First-principles data

| crystal | system | functional | remark | algebraically smallest eigenvalue of Pij, the elastic dipole tensor, in the -1 charge state with EF at the valence-band edge (positive if the crystal expands) [eV] | intermediate principal value of the force dipole tensor (elastic dipole, positive for dilation of the crystal) in the -1 charge state, EF at the valence band top [eV] | P_max(q = -1, EF = E_VBM), largest eigenvalue of the elastic dipole tensor (positive = expansion) [eV] |
|---|---|---|---|---|---|---|
| α-Al₂O₃ | pair made of N at the O position and Ga at the Al position, lowest-energy configuration for each charge state | HSE06 hybrid DFT | not checked against measurements | 3.3 | 12.6 | 14.1 |